First-principles data

DFT-PBEsol predicts that N diffusion along the Σ3 (112)[1-10] symmetric tilt grain boundary in fcc Cu (remark: the same calculation in r2SCAN missed its lab check) has an activation enthalpy of diffusion in the [1-10] direction, including any defect formation enthalpy of 0.33 eV, a minimum activation energy over directions, referenced to bulk diffusion of -0.75 eV and a minimum Q_gb plus segregation energy, relative to lattice diffusion of -1.12 eV.